Simulation summary

| Formula | Space group | Method | Lowest zone-center optical phonon frequency (negative if imaginary) [cm-1] |
|---|---|---|---|
| C3NbTa2 | Immm | SevenNet-0 (machine-learned potential) | 64.71 |